formula; system; method; remark; height of the crossing point above the initial-state minimum in the configuration coordinate diagram, hole capture at q = +1 [eV]; hole capture barrier from Marcus theory (initial charge state +1) [eV]
2H-AlN; point defect Ir_{Al}, total spin moment of 0 μB in the +2 charge state and 1 μB in the +1 charge state; HISS; such barriers missed their lab check, and real ones can be far lower; 0.40; 0.33